| crystal | space group | system | method | remark | result |
|---|---|---|---|---|---|
| U2OsC2 | I4/mmm | - | r²SCAN | - | principal component of the electric field gradient at the osmium site -51.8 ×10²¹ V/m²; electric field gradient asymmetry η at the osmium nucleus 0.00; magnitude of the Os quadrupole coupling constant 1078 MHz; highest-frequency Os NQR line 539 MHz; principal component of the electric field gradient at the carbon site 0.09 ×10²¹ V/m² |
| monoclinic Nb2O5 (100)/rhombohedral Sb2TeSe2 (0001) junction | - | - | r²SCAN+rVV10 | - | interfacial dipole 0.38 eV |
| TlRuTeO6 | P312 | - | r²SCAN with spin–orbit coupling | - | magnetic anisotropy energy density 1.24 MJ/m³; MAE 1.1 meV per magnetic atom |
| NdPtGe2 | Immm | - | r²SCAN | - | principal component of the electric field gradient at the platinum site 8.12 ×10²¹ V/m²; electric field gradient asymmetry η at the platinum nucleus 0.88 |
| intermetallic ScPt2Sn | Pmmn | - | r²SCAN | - | principal component of the electric field gradient at the platinum site -2.54 ×10²¹ V/m²; electric field gradient asymmetry η at the platinum nucleus 0.60 |
| intermetallic Mo2CoIr | Pmm2 | Ir-193 Mossbauer data | r²SCAN | - | iridium quadrupole splitting Δ -0.81 mm/s; principal component of the electric field gradient at the iridium site -4.90 ×10²¹ V/m²; electric field gradient asymmetry η at the iridium nucleus 0.67 |
| Cs2NbAt2Br4 | I4/mmm | - | r²SCAN+rVV10 | - | spin splitting between the valence band edges 1.06 eV; fully spin-polarised energy range at the bottom of the conduction band 0.49 eV |
| hafnium iridium gallium germanide (Hf3Ir3GaGe2) | P-62m | Ir-193 Mossbauer data | r²SCAN | - | iridium quadrupole splitting Δ 1.02 mm/s; principal component of the electric field gradient at the iridium site 6.53 ×10²¹ V/m²; electric field gradient asymmetry η at the iridium nucleus 0.26 |
| intermetallic Mn2VAl | Fm-3m | point defect v_{Al} (q = 0), Al-rich | r²SCAN | - | unrelaxed defect formation energy 3.52 eV |
| stannite Ag2CdSnS4 | - | - | GW (G0W0@r²SCAN) | - | computed direct band gap 1.50 eV; computed electronic band gap E_g with SOC included 1.48 eV; computed spin-orbit-corrected direct band-gap energy 1.48 eV |
| intermetallic TmRe2 | P63/mmc | - | r²SCAN | - | ħω of the lowest plasmon 17.33 eV |
| CaCu5-type GdCo5 | - | - | r²SCAN | - | principal component of the electric field gradient at the gadolinium site 15.8 ×10²¹ V/m²; electric field gradient asymmetry η at the gadolinium nucleus 0.21; magnitude of the Gd quadrupole coupling constant 486 MHz; highest-frequency Gd NQR line 245 MHz |
| Fe6AlSi | P4/mmm | - | r²SCAN | - | b* 0.00 |
| Ti3TaFe2 | P4/mmm | - | r²SCAN with spin–orbit coupling | - | tantalum orbital moment m_orb for S ∥ c -0.008 μ_B; iron orbital moment m_orb for S ∥ c 0.020 μ_B; Fe orbital moment for magnetization along the a axis 0.024 μ_B |
| Cu2C2N3H2Br2 | C2/c | - | r²SCAN shifted to the HSE06 gap | - | refractive index n (λ = 589 nm) 1.27 |
| scandium iridium germanide (ScIrGe) | P-62m | Ir-193 Mossbauer data | r²SCAN | - | iridium quadrupole splitting Δ 1.75 mm/s; principal component of the electric field gradient at the iridium site 11.3 ×10²¹ V/m²; electric field gradient asymmetry η at the iridium nucleus 0.16 |
| PrOBr (praseodymium oxide bromide) | P4/nmm | point defect S_{Br}, in the growth that favours it most | r²SCAN+rVV10 with HSE06 band edges | - | formation energy in the +2 charge state with the Fermi level at the valence band maximum -1.00 eV; formation energy in the +1 charge state with the Fermi level at the valence band maximum -0.15 eV |
| cubic TiS2 | Fd-3m | - | HSE06 with spin–orbit coupling | - | carrier concentration n = p in the undoped material at room temperature 1.4e+17 cm^-3 |
| ZnS (zinc monosulfide) | P3m1 | n-type carriers | HSE06 with spin–orbit coupling | - | Seebeck coefficient S at room temperature and doping concentration 1e+18 cm⁻³ -286 uV/K; Seebeck coefficient S at room temperature and doping concentration 1e+19 cm⁻³ -114 uV/K; Seebeck coefficient S at room temperature and doping concentration 1e+20 cm⁻³ -29 uV/K |
| HfFe2Pd9 | P4/mmm | - | r²SCAN with spin–orbit coupling | - | Fe orbital moment for magnetization along the a axis 0.069 μ_B |
| ordered Hg1.5Cd1.5PCl3 | P-3m1 | - | r²SCAN+rVV10 | - | principal component of the electric field gradient at the mercury site -79.0 ×10²¹ V/m²; electric field gradient asymmetry η at the mercury nucleus 0.11; magnitude of the Hg quadrupole coupling constant 739 MHz; highest-frequency Hg NQR line 370 MHz |
| Fe(O2)F2 | P-1 | - | r²SCAN+U+rVV10 shifted to the HSE06 gap | - | direct absorption edge (α = 1 μm⁻¹) 2.95 eV; computed absorption threshold measured from the band-gap energy 0.02 eV; direct absorption edge (α = 10 μm⁻¹) 3.20 eV; direct contribution to the absorption coefficient at 589 nm 0.00 per μm; limiting efficiency of a 0.5-micrometre-thick solar cell based on the direct absorption spectrum 3.4 % |
| tetragonal Pb2ZrTiO6 (110) [perovskite (100)] grown on cubic NaCl (110) | - | - | r²SCAN+rVV10 with HSE06 band edges | this method missed its lab check | conduction band offset of Pb2ZrTiO6 with respect to NaCl -2.03 eV |
| intermetallic Ti5Ru4Au | P4/mmm | Au-197 Mossbauer data | r²SCAN | - | gold quadrupole splitting Δ -0.39 mm/s; principal component of the electric field gradient at the gold site -3.72 ×10²¹ V/m²; electric field gradient asymmetry η at the gold nucleus 0.00 |